Computed values

Formula; Symmetry; Case; Functional; Remark; Substitution energy [eV]
InGaTe2; R-3m; Ni substituting for In, 1 in 7; optB88-vdW; doubtful: it includes the strain energy of another functional's geometry; 0.66
In2PAs; Pmn21, no. 31; Se substitutional on As, on 1 of 8 sublattice sites; r²SCAN; doubtful; 0.04
In3GaN4; P3m1, no. 156; C substitutional on N (site 2 of 4), on 1 of 16 sublattice sites; LDA; doubtful: it includes the strain energy of another functional's geometry; 3.54
Na3BiO4; P2/c, no. 13; Zr substitutional on Bi, on 1 of 4 sublattice sites; PET-OMat-S (machine-learned potential); -; -5.96
ScInO3; R3c, no. 161; Sn substitutional on In, on 1 of 8 sublattice sites; PET-OMat-S (machine-learned potential); -; 0.16
galena (PbS); -; In substitutional on Pb, on 1 of 16 sublattice sites; SevenNet-l3i5 (machine-learned potential); -; 0.37
Ta2W2Mo; R3m, no. 160; Ti substitutional on Mo, on 1 of 7 sublattice sites; revPBE; doubtful: it includes the strain energy of another functional's geometry; 0.40
Hf2GeSiO8; I-4, no. 82; In substitutional on Hf (site 1 of 2), on 1 of 4 sublattice sites; AM05; doubtful: it includes the strain energy of another functional's geometry; 8.11
Mo2SeTe3; P-6m2, no. 187; Sb substitutional on Se, on 1 of 6 sublattice sites; rev-vdW-DF2; -; 1.43
Si3CGe2; I-4m2, no. 119; P substitutional on C, on 1 of 5 sublattice sites; PBEsol; -; -2.16
Ge2SbAuTe5; P3m1, no. 156; Bi substitutional on Ge (site 1 of 2), on 1 of 8 sublattice sites; optB88-vdW; doubtful: it includes the strain energy of another functional's geometry; -0.02
GeSb2Te4; R-3m, no. 166; Al substitutional on Ge, on 1 of 4 sublattice sites; PBE; doubtful: it includes the strain energy of another functional's geometry; -0.80
Cd3SSeTe; P3m1; Ga substituting for Cd (site 6 of 6), 1 in 18; LDA; doubtful: it includes the strain energy of another functional's geometry; 0.79
WMoSe2Te2; P3m1, no. 156; S substitutional on Se (site 1 of 4), on 1 of 12 sublattice sites; r²SCAN; doubtful: it includes the strain energy of another functional's geometry; -0.35
MgTiTa2O8; P2, no. 3; Nb substitutional on Ta (6-fold site), on 1 of 4 sublattice sites; PET-OMat-S (machine-learned potential); -; 1.18
TaW2Mo2N5; P-6m2, no. 187; vanadium substitutional on W, on 1 of 8 sublattice sites; MACE-MPA-0 (machine-learned potential); -; -1.44